Calculated properties

ωB97X-D3(BJ) run on gaseous AlBrI⁻, singlet, anion of: bromoiodoaluminium finished: zero point energy (ZPE) = 0.038 eV
ωB97X-D3(BJ) run on gaseous AlF3⁺, doublet, cation of: aluminium trifluoride finished: zero point energy (ZPE) = 0.183 eV
ωB97X-D3(BJ) run on gaseous Zr(OMe)3⁻, singlet, anion of: trimethoxozirconium finished: zero point energy (ZPE) = 3.326 eV
ωB97X-D3(BJ) run on gaseous LaOBr⁺, doublet, cation of: bromooxolanthanum finished: zero point energy (ZPE) = 0.057 eV
ωB97X-D3(BJ) run on gaseous Al(iPr)Cl⁻, singlet, anion of: chloro(isopropyl)aluminium finished: zero point energy (ZPE) = 2.537 eV
ωB97X-D3(BJ) run on gaseous In(NH3)⁺, singlet, cation of: ammineindium finished: zero point energy (ZPE) = 1.018 eV, min. harmonic vib. freq. = 244 cm^-1, max. harmonic vib. freq. = 3572 cm^-1
ωB97X-D3(BJ) run on gaseous CCl⁻, triplet, anion of: chloromethylidyne radical finished: zero point energy (ZPE) = 0.031 eV, harmonic frequency = 502 cm^-1
ωB97X-D3(BJ) run on gaseous AlMe2(dmae)⁺, doublet, cation of: (2-dimethylaminoethoxo)dimethylaluminium finished: zero point energy (ZPE) = 5.923 eV
ωB97X-D3(BJ) run on gaseous Fe(acac)⁺, quintet, cation of: (acetylacetonato)iron finished: zero point energy (ZPE) = 3.082 eV
ωB97X-D3(BJ) run on gaseous Co(MeCp)(CO)⁻, doublet, anion of: carbonyl(methylcyclopentadienyl)cobalt finished: zero point energy (ZPE) = 3.207 eV
ωB97X-D3(BJ) run on gaseous GaCpCl2, name: dichloro(cyclopentadienyl)gallium finished: zero point energy (ZPE) = 2.360 eV
ωB97X-D3(BJ) run on gaseous OiPr⁻, singlet, anion of: isopropoxyl radical finished: zero point energy (ZPE) = 2.538 eV